| Crystal | Symmetry | Theory | Remark | Energy of mixing ΔE_mix (reference states: Ni₂Pt and Co₂Pt, both in space group P3̄m1) [meV/atom] |
|---|---|---|---|---|
| Co₄Ni₂Pt₃ | C2/m, monoclinic | HSE | doubtful: the reference from which the result counts may be unsound | -64.73 |